Calculated properties

At the DFT-PBEsol level, Sr3BaS4 (Pm-3m, no. 221) shows a low-frequency dielectric constant of 13.
According to DFT (r2SCAN), Sr2TaNbO7 (Cm, no. 8) (-4.5% equibiaxial strain in (001)) has a low-frequency dielectric constant of 9.
According to DFT (r2SCAN), MgIn2HfO6 (R3, no. 146) has a low-frequency dielectric constant of 14.
At the DFT-PBEsol level, Mg6ZrO8 (Fm-3m) shows a low-frequency dielectric constant of 12.
According to DFT (r2SCAN), KRhS2 (P-3m1, no. 164) has a low-frequency dielectric constant of 11.
At the DFT-PBEsol level, AgZn2I5 (P1, no. 1) (under 4.5 GPa) shows a low-frequency dielectric constant of 9.
According to DFT-PBEsol, SrPbSe2 (C2/m) (on the lattice of SrSnSe2) (remark: doubtful) has a low-frequency dielectric constant of 63.
According to DFT-PBEsol, LiCdSBr (P3m1) has a low-frequency dielectric constant of 7.
According to DFT-PBEsol, Na3H2At (I4/mmm) has a low-frequency dielectric constant of 10.
According to DFT-PBEsol, ZnInAlO4 (Imma, no. 74) has a low-frequency dielectric constant of 11.
According to DFT-PBEsol, Mg2SnGeN4 (Pmn2_1, no. 31) has a low-frequency dielectric constant of 10.
According to DFT-PBEsol, CdZn3S4 (P-4m2) has a low-frequency dielectric constant of 9.